Computed values

At the HSE06 on r²SCAN geometries level, one Al interstitial in FSG (SiOF) with 7% F (charge 0, mean over cells' lowest sites) (remark: not checked against measurements; the glass is a bond-switching model) shows a solution energy relative to a free Al atom of -1.17 eV. At the PBE0-D3(BJ) on r²SCAN+rVV10 geometries level, one triplet O2 molecule in amorphous carbon-doped silicon oxide (SiCOH) with a methyl/Si molar ratio of two thirds (represented by Si27C18O45H54) (at one cell's lowest site, centred 2.36 Å from the nearest atom of the undisturbed glass, closest contact O to H 2.52 Å) (remark: not checked against measurements; the glass is a bond-switching model; the search can miss sites where the gas takes an electron or reacts) shows a dissolution energy (referenced to the free gas, negative if favorable) of -0.12 eV. At the DFT (r2SCAN) level, a Ta_Ti center in pentatitanium trisilicide (Ti5Si3) (P63/mcm, #193) (the lowest of the inequivalent sites, rich limits set by the pure elements or spontaneous vacancies, ignoring other compounds) (remark: not checked against measurements) shows an E_sol(Ta), Ti-rich, μ_Ta = E_bulk(Ta) of 0.30 eV and an E_sol(Ta), Si-rich, μ_Ta = E_bulk(Ta) of -1.01 eV. According to PBEsol on rescaled r²SCAN geometries, a F_i center in IrAl (Pm-3m, #221) (most stable site, F next to 2 Al and 2 Ir, F taken from HF with release of H2) (remark: not checked against measurements; the real crystal is probably full of vacancies, unlike this ideal one) has an energy of solution ΔE_sol (ZPE not included) of 4.78 eV and a solution energy including r2SCAN zero-point energy of 4.74 eV. According to DFT (r2SCAN), Ru on N's site in NbN (P-6m2) (remark: not checked against measurements; may not be converged with the cell's size) has a defect formation energy of dissolved Ru, chemical potentials set by bulk Ru and N2 of 10.08 eV. According to PBEsol on r²SCAN geometries, K interstitial in a-SrTiO3 (charge +1, Fermi level at mid-gap, mean over cells' lowest sites) (remark: not checked against measurements; a learned potential made the glass) has an incorporation energy with respect to bulk K of -1.61 eV and a solution energy relative to a free K atom of -2.54 eV. According to PBEsol on r²SCAN geometries, Si on Al's site in CuAl2 (I4/mcm) (rich limits set by the pure elements or spontaneous vacancies, ignoring other compounds) (remark: not checked against measurements) has an E_sol(Si), Cu-rich, μ_Si = E_bulk(Si) of 0.00 eV and an E_sol(Si), Al-rich, μ_Si = E_bulk(Si) of 0.26 eV. According to PBEsol on r²SCAN geometries, an Ag_W center in tungsten (W) (Im-3m, #229) (remark: not checked against measurements) has an E_sol(Ag) vs. bulk Ag of 2.33 eV.